Calculated properties

r²SCAN run on Cu1 Mg2 N1 [Cmcm] finished: absorption of a small sphere in water (400 to 700 nm) = 33 μm²/μm³, absorption of a small sphere in water (700 to 1350 nm) = 4.2 μm²/μm³
r²SCAN run on Pt1 Si1 Ti1 [P2_1/m] finished: absorption of a small sphere in water (400 to 700 nm) = 13 μm²/μm³, absorption of a small sphere in water (700 to 1350 nm) = 3.3 μm²/μm³
r²SCAN run on ScAu4Al3 [R-3m] finished: absorption of a small sphere in water (400 to 700 nm) = 15 μm²/μm³, absorption of a small sphere in water (700 to 1350 nm) = 3.9 μm²/μm³
r²SCAN run on Cu4 Ga4 Mg3 [Immm] finished: absorption of a small sphere in water (400 to 700 nm) = 12 μm²/μm³, absorption of a small sphere in water (700 to 1350 nm) = 2.6 μm²/μm³
r²SCAN run on Mg1 Th1 Zn1 [P-62m] finished: absorption of a small sphere in water (400 to 700 nm) = 16 μm²/μm³, absorption of a small sphere in water (700 to 1350 nm) = 2.9 μm²/μm³
r²SCAN run on ScCuIn [P-62m] finished: absorption of a small sphere in water (400 to 700 nm) = 17 μm²/μm³, absorption of a small sphere in water (700 to 1350 nm) = 4.6 μm²/μm³
r²SCAN run on Bi2 P1 Sc4 Se1 [P2/m] finished: absorption of a small sphere in water (400 to 700 nm) = 13 μm²/μm³, absorption of a small sphere in water (700 to 1350 nm) = 6.7 μm²/μm³
r²SCAN run on eta-AuSn4 [Ccce] finished: absorption of a small sphere in water (400 to 700 nm) = 7.3 μm²/μm³, absorption of a small sphere in water (700 to 1350 nm) = 2.3 μm²/μm³
r²SCAN run on Ca2 Pt6 Sb1 [C2/m] finished: absorption of a small sphere in water (400 to 700 nm) = 18 μm²/μm³, absorption of a small sphere in water (700 to 1350 nm) = 4.3 μm²/μm³
r²SCAN run on Mg2 Zr1 [Cmcm] finished: absorption of a small sphere in water (400 to 700 nm) = 14 μm²/μm³, absorption of a small sphere in water (700 to 1350 nm) = 4.0 μm²/μm³
r²SCAN run on Al2 Ca1 Ir1 Pt1 [P4/nmm] finished: absorption of a small sphere in water (400 to 700 nm) = 20 μm²/μm³, absorption of a small sphere in water (700 to 1350 nm) = 6.0 μm²/μm³
r²SCAN run on Ga3 Rh1 Sc2 [P6_3/mmc] finished: absorption of a small sphere in water (400 to 700 nm) = 14 μm²/μm³, absorption of a small sphere in water (700 to 1350 nm) = 4.3 μm²/μm³
r²SCAN run on HfNbPt4 [C2/m] finished: absorption of a small sphere in water (400 to 700 nm) = 6.9 μm²/μm³, absorption of a small sphere in water (700 to 1350 nm) = 5.1 μm²/μm³
r²SCAN run on CaIr2Ge2 [I4/mmm] finished: absorption of a small sphere in water (400 to 700 nm) = 17 μm²/μm³, absorption of a small sphere in water (700 to 1350 nm) = 6.6 μm²/μm³
r²SCAN run on Ca2 Ge1 Pt3 Si4 [P-4m2] finished: absorption of a small sphere in water (400 to 700 nm) = 22 μm²/μm³, absorption of a small sphere in water (700 to 1350 nm) = 5.6 μm²/μm³
r²SCAN run on Ir3Zn [Imm2] finished: absorption of a small sphere in water (400 to 700 nm) = 9.5 μm²/μm³, absorption of a small sphere in water (700 to 1350 nm) = 2.9 μm²/μm³
r²SCAN run on Ta5CrFe4 [P4/mmm] finished: absorption of a small sphere in water (400 to 700 nm) = 9.9 μm²/μm³, absorption of a small sphere in water (700 to 1350 nm) = 4.4 μm²/μm³
r²SCAN run on Fe2 Ir1 W1 [I-4m2] finished: absorption of a small sphere in water (400 to 700 nm) = 8.3 μm²/μm³, absorption of a small sphere in water (700 to 1350 nm) = 3.8 μm²/μm³
r²SCAN run on Nb1 Ni1 Rh1 [Amm2] finished: absorption of a small sphere in water (400 to 700 nm) = 8.2 μm²/μm³, absorption of a small sphere in water (700 to 1350 nm) = 3.5 μm²/μm³
r²SCAN run on La3 Ni2 Pt1 Sn3 [P-62m] finished: absorption of a small sphere in water (400 to 700 nm) = 12 μm²/μm³, absorption of a small sphere in water (700 to 1350 nm) = 3.3 μm²/μm³
r²SCAN run on Au2 Bi2 Ga1 [C2/m] finished: absorption of a small sphere in water (400 to 700 nm) = 10 μm²/μm³, absorption of a small sphere in water (700 to 1350 nm) = 2.7 μm²/μm³
r²SCAN run on Au1 Nb5 Pt4 [P4/mmm] finished: absorption of a small sphere in water (400 to 700 nm) = 13 μm²/μm³, absorption of a small sphere in water (700 to 1350 nm) = 4.0 μm²/μm³
r²SCAN run on Ag6 Sn1 [R-3m] finished: absorption of a small sphere in water (400 to 700 nm) = 21 μm²/μm³, absorption of a small sphere in water (700 to 1350 nm) = 3.4 μm²/μm³
r²SCAN run on Cu3 Ir1 Zn1 [P2_1/m] finished: absorption of a small sphere in water (400 to 700 nm) = 16 μm²/μm³, absorption of a small sphere in water (700 to 1350 nm) = 4.8 μm²/μm³